Computed values

Formula	Space group	Functional	Direct absorption edge (α = 1 μm⁻¹) [eV]	Calculated absorption onset relative to the band gap [eV]	Direct absorption edge (α = 10 μm⁻¹) [eV]	Coefficient of direct absorption for 589 nm light [per μm]	Ideal PCE at 0.5 μm absorber thickness (direct transitions only) [%]
monoclinic NaPb₂InCl₈	P2/m	r2SCAN+rVV10 shifted to the HSE06 gap	3.84	0.22	4.22	0.00	0.2